DFT results

rhombohedral TaSi7C8 (R3m) was studied in DFT (r2SCAN), where its volume equals 10.8 Å³ per atom.
Pd2AuBi (Fm-3m) was studied in PET-OMAD-S (machine-learned potential), where its volume equals 17.7 Å³ per atom.